Calculated properties

According to r²SCAN, the (0 0 1) surface plane of BeZnGe2As4 (space group No. 82) (terminated by half a layer of As over ZnGe, from the bulk band edges) has an ionisation energy of 5.15 eV.

At the HSE level, the (100) surface of clinopyroxene ZnSiO3 (space group C2/c) (ending in half a plane of Zn over 2 O, from the bulk band edges) shows an ionisation energy of 7.37 eV.

According to HSE, the (0 1 1) surface plane of monoclinic nickel(II) tungstate (terminated by O over Ni, from the bulk band edges) has an ionisation energy of 7.30 eV.

According to HSE, the (1 3 0) surface plane of BaSc2Si3O10 (space group No. 11) (terminated by O over O and O, from the bulk band edges) has an ionisation energy of 8.38 eV.

At the HSE level, the (1 1 0) surface plane of Ag2GaAlS4 (space group No. 82) (terminated by S over AgAl, from the bulk band edges) shows an ionisation energy of 6.73 eV.

At the r²SCAN level, the (21-34) surface plane of MgHfN2 (space group No. 166) (terminated by MgHfN2 over MgHfN2, from the bulk band edges) shows an ionisation energy of 4.40 eV.

According to HSE, the (0 0 1) surface plane of Hg2Cd3SeS4 (space group No. 119) (terminated by half a layer of Hg over Se, from the bulk band edges) has an ionisation energy of 5.76 eV.

At the HSE level, the (0 1 1) surface plane of Ba2La2Co4O11 (space group No. 47) (terminated by half a layer of O over O, from the bulk band edges) shows an ionisation energy of 6.16 eV.

According to r2SCAN+U, the (10-11) surface plane of SrZnNiF6 (space group No. 163) (terminated by F over F and Ni, from the bulk band edges) has an ionisation energy of 7.61 eV.

At the HSE level, the (1 0 0) surface plane of Ba3Sn2O7 (space group No. 139) (terminated by Ba3Sn2O7 over Ba3Sn2O7, from the bulk band edges) shows an ionisation energy of 5.48 eV.

At the HSE level, the (0 0 1) surface plane of PbZr3O8 (space group No. 121) (terminated by 2 O over PbZr, from the bulk band edges) shows an ionisation energy of 8.17 eV.

At the r2SCAN+U level, the (1 2 -1) surface plane of BaMn(PO4)F2 (space group No. 14) (terminated by O over O, BaOF, O (out of OF) and P, from the bulk band edges) shows an ionisation energy of 6.78 eV.

According to r²SCAN, the (01-11) surface plane of Ba3CaRu2O9 (space group No. 164) (terminated by O over Ba3O, from the bulk band edges) has an ionisation energy of 3.54 eV.

According to HSE, the (110) surface of AgGaO2 (space group Pna21) (ending in O over Ga and O, from the bulk band edges) has an ionisation energy of 7.67 eV.

According to HSE, the (0 0 1) surface plane of BiCuW2O8 (space group No. 2) (terminated by half a layer of Bi over O, from the bulk band edges) has an ionisation energy of 5.26 eV.

According to HSE, the (0 0 1) surface plane of Cs2GeSe3 (space group No. 12) (terminated by half a layer of Se over CsGe, from the bulk band edges) has an ionisation energy of 5.68 eV.

According to HSE, the (110) surface of In3AsSe2S (space group Pmn21) (ending in S over InSe, from the bulk band edges) has an ionisation energy of 6.00 eV.

According to r²SCAN, the (1 1 0) surface plane of SrCu2O4 (space group No. 88) (terminated by half a layer of Cu over O, from the bulk band edges) has an ionisation energy of 5.63 eV.

At the r2SCAN+U level, the (10-10) surface plane of BaCaFe4O8 (space group No. 162) (terminated by BaCaO2 over Fe2O3, from the bulk band edges) shows an ionisation energy of 5.14 eV.

According to r2SCAN+U, the (0 1 0) surface plane of WO(PO4) (space group No. 33) (terminated by O2P over O, from the bulk band edges) has an ionisation energy of 6.80 eV.

At the r²SCAN level, the (1 1 0) surface plane of MgAlF5 (space group No. 71) (terminated by half a layer of F over F and MgAlF2, from the bulk band edges) shows an ionisation energy of 10.12 eV.

According to r²SCAN, the (0 0 1) surface plane of Sr5Ga6O14 (space group No. 14) (terminated by half a layer of Sr over Sr, from the bulk band edges) has an ionisation energy of 3.02 eV.

According to HSE, the (010) surface of Cd4OS3 (space group Pmn21) (ending in Cd2S2 over CdO, from the bulk band edges) has an ionisation energy of 6.83 eV.

According to r²SCAN, the (01-18) surface plane of CuPt-ordered Ga2AsP (terminated by Ga2AsP over Ga2AsP, from the bulk band edges) has an ionisation energy of 5.21 eV.